Simulation summary

Compound & Space group & System & Theory & Remark & Result \\
\hline
SrPb2C3O9 & C2 & - & r2SCAN & - & electron band mass 1.15 mₑ \\
GaAl3P2As2 & Amm2 & - & PBEsol+D3 & - & atomic volume 21.4 Å^3/atom \\
HgAl2Te2Se2 & P1 & - & r2SCAN & - & electron band mass 0.18 mₑ \\
Sr2Au4ZnSi3 & P-4m2 & neutral vacant strontium site (Va_Sr), 30-atom cell, from the pure elements & HSE06 & doubtful: it includes the strain energy of another functional's geometry & formation energy E_f 3.45 eV \\
Ag2GaS3 & Cc & (0 1 0) surface plane, 17.9 Å film & r²SCAN+D4 & - & γ_surf 0.61 J/m2 \\
Ge5Sb3 & Pm-3m & - & PBEsol & - & atomic volume 22.5 Å^3/atom \\
Pd8Cd3Ga & P1 & - & r2SCAN & - & formation energy -0.42 eV/atom \\
MnAu9Ag2 & P4/mmm & neutral oxygen at an interstitial site (O_i), 24-atom cell & HSEsol & not the ground state & total spin magnetic moment of the cell 9.44 μB; maximum spin magnetic moment on a single atom 4.525 μB \\